- Ni2Pd4Ge2Si (Amm2, no. 38): DFT-PBEsol density of states within about 0.2 eV of the Fermi energy 0.257 states/eV per atom, Voigt–Reuss–Hill shear modulus 59.78 GPa, E_VRH 162.4 GPa, ν_VRH 0.359, longitudinal wave speed c_L in a polycrystal 5.245 km/s, transverse wave speed c_T in a polycrystalline solid 2.462 km/s
- Cs2InBr4Cl (I4mm): DFT-PBEsol mean atomic volume 39.0 Å3/atom
- Au-Cu compound Au2Cu (I4/mmm, no. 139): DFT-HSE06 density of states within about 0.2 eV of the Fermi energy 0.253 states/eV per atom, Fermi velocity averaged over the Fermi surface 12.55 10⁵ m/s
- palladium platinum germanide (Pd3PtGe2) (C2/c, no. 15), (0 0 1) facet, 7.6 Å thick layer: HSEsol density of states within about 0.2 eV of the Fermi energy 0.295 states/eV per atom
- magnesium cadmium mercury selenide (MgCd3Hg4Se8) (C2, no. 5): DFT-r2SCAN electron band mass 0.31 m₀
- Ni-Al compound Ni5Al (P-62m, no. 189), (10-10) facet, 14.9 Å thick layer: DFT-r2SCAN electron work function 4.30 eV
- ordered PbS0.25Se0.75 (Imm2, no. 44), neutral missing Se atom (site 1 of 2), simulation box of 32 atoms: DFT-PBEsol (remark: doubtful: the k-mesh, or the interpolation on it, may be too coarse) mean radial shift ⟨Δr⟩ of the defect's first neighbours (negative if inward) -0.070 Å, displacement d_max of the most displaced host atom 0.161 Å
- Co2AgCu (I4/mmm): DFT (LDA) (remark: doubtful: it includes the strain energy of another functional's geometry) formation energy 0.41 eV per atom